Task: estimate the r2SCAN+SOC result for an Ir dopant on a Rh site in tetragonal CCoRh₂Sc (P4/mmm) (on 1 of 12 sublattice sites).
Answer: mean density of states in a window of roughly ±0.4 eV centred on EF 0.398 states/eV per atom

Task: estimate the PBEsol result for orthorhombic CaCoGa₄ (Pmma).
Answer: softest optical mode frequency at q = 0 (negative if unstable) 74.75 cm⁻¹

Q: What does HSEsol give for Mg2Cr3GaS8 (R-3m) (remark: not the ground state)?
A: The calculated largest Eg near the Fermi energy is 1.823 eV, the calculated ε(lowest unoccupied) − ε(highest occupied) is 1.823 eV and the largest single-site spin moment (m_max) is 2.992 μ_B.

Q: What does optB86b-vdW give for an Au dopant on a Si site in sinoite (disilicon dinitride oxide) (on 1 of 16 sublattice sites)?
A: The total magnetization of the cell is 1 μ_B and the largest single-site spin moment (m_max) is 0.265 μ_B.

Q: What does PBEsol give for a Zr dopant on a Hf site in hexagonal AsHfPTi (P-6m2) (on 1 of 8 sublattice sites)?
A: The substitutional energy is -0.28 eV.

Task: estimate the PBEsol result for monoclinic HfMgO₆Y₂ (010) (P2₁/c) (8.5-Å-thick slab).
Answer: VBM depth below vacuum 5.83 eV

Task: estimate the N12 result for hexagonal AlC₂SiTi₄ (11-20) (P-6m2) (4.5-Å-thick slab).
Answer: mean density of states in a window of roughly ±0.2 eV centred on EF 0.710 states/eV per atom

Q: What does r²SCAN give for the (001) surface of ScSeS (C2/m) (20.2 Å film)?
A: The surface energy σ is 0.38 J m⁻².